Simulation summary

Within r2SCAN+SOC, a neutral missing iridium atom in Ir2PdSi2 (space group P4/mbm, #127) (pure-element reservoirs, 40-atom supercell) (remark: doubtful: it includes the strain energy of another functional's geometry) is found to have a formation energy of 1.1 eV.